DFT results

Compound & System & Theory & Remark & Lowest-formation-energy charge state at the VBM of orthorhombic Hf0.5Zr0.5O2 [e] & Equilibrium defect charge state for E_F at the orthorhombic Hf0.5Zr0.5O2 CBM [e] \\
\hline
O vacancy decorated with 2 H atoms in the interfacial region of orthorhombic Hf0.5Zr0.5O2(100) on amorphous SiO2 & depth into orthorhombic Hf0.5Zr0.5O2 from interface 1: 3.0 Å & HISS & one site in one model; shallow levels aren't counted; the passivant doesn't stay bonded at the defect; a nearby site is lower; a lower state of another sort isn't counted; its depth differs with its charge & 4 & -2 \\